First-principles data

WC gives NiCu₂ (P3̄m1) (+0.75% axial strain in the [112̄0] direction) a mean density of states in a window of roughly ±0.2 eV centred on EF of 0.597 states/eV per atom and a Fermi-surface average of vF of 4.741 10⁵ m/s.
PET-OMat-S (machine-learned potential) gives MoAl₂Cu (P4/mmm) a VRH shear modulus G of 42.81 GPa, a Hill-averaged Young's modulus of 116.5 GPa, a C11 of 202.9 GPa, a C12 of 119.3 GPa, a C13 of 118.6 GPa and a C33 of 149.4 GPa.
GGA-PBEsol gives CdSnZn₂Te₄ (C2/m) (+1% biaxial strain parallel to (010)) a lowest optical phonon frequency at Γ (imaginary shown as negative) of 45.35 cm^-1.
r²SCAN+rVV10 gives ScNi₂B₂ (C2/c) a volume per atom of 10.9 Å³/atom.
HSE06 predicts that Ba2YAuO6 (Fm-3m) has a computed band gap Eg of 3.34 eV.
r²SCAN+rVV10 gives RuSeF (P3m1) (at the lattice parameters of RuSF) a net spin moment of 0.33 μB/atom.
rVV10 predicts that Hg₅SSe₃Te (Imm2) has a computed band gap Eg of 0.00 eV.
r²SCAN predicts that BiAlTe₃ (P2₁/m) has an electron band mass of 0.24 m0.